formula	case	method	remark	share of the named motion in the band [%]
α-cristobalite SiO2(101) with 4.9 single silanols per nm²	band of the torsion of OH bonded to Hf (the higher in wavenumber of 2 such; one mode per cell) at the reacting site after the step O-Hf(C5H5)(NMe2)(OH)* + H2O → O-Hf(C5H5)(OH)2* + HNMe2 (earlier: HfCp(NMe2)3 binds at O-H and loses NMe2 as HNMe2, then H2O replaces the grafted group's NMe2 with OH, releasing HNMe2), 1.6 nm² cell	r2SCAN+rVV10	the product may have lower forms; less sure, as it couples to atoms that were held	77